DFT results

DD-PBE0 on HSE06 geometries gives the Al–vacancy pair in diamond cubic Si (Q = -1, S = 1, symmetry ≈ D3d) (remark: the ground state is unsure) a summed spin population Σρ(Al) of 0.04 electrons and a summed spin population Σρ(Si) of 1.96 electrons.
PBEsol ΔSCF on r2SCAN+rVV10 geometries predicts that a C atom (bonded to H and 2 C; C-C 1.39 Å; the lower in binding energy of 2 such) of gaseous aniline (molecule in isolation) has an EB(C 1s) (E_vac = 0, calibrated to one experimental line) of 289.77 eV and a shift in C 1s core ionisation energy relative to carbon attached to 4 H in CH4 gas of -1.07 eV.
r2SCAN+rVV10 predicts that a neutral Sb atom on Si's site in H-covered Si(001)-2×1, strained by −1.5% in its plane (2.29 nm² cell) (remark: its k-points omit Γ, so the gap may be too wide) has a highest occupied level of the slab (with Sb in the top atomic layer, without that site's H, relative to vacuum) of -5.02 eV and a lowest unoccupied level of the slab (with Sb in the top atomic layer, without that site's H, relative to vacuum) of -3.73 eV.
DD-r2SCAN gives an O self-interstitial neighboring a H interstitial in monoclinic ZrO2 (global-minimum configuration found for each charge state) (remark: not checked against measurements) a minimum eigenvalue of the elastic dipole tensor P(q = +1), electron chemical potential at the VBM (positive for a defect that expands the host) of 0.5 eV, an intermediate principal value of the elastic dipole tensor (positive = expansive) for charge state +1, Fermi level at the VBM of 3.9 eV and a highest principal component of the elastic dipole tensor, P_max (charge state +1, Fermi level at the valence band maximum, positive for expansion of the host) of 8.7 eV.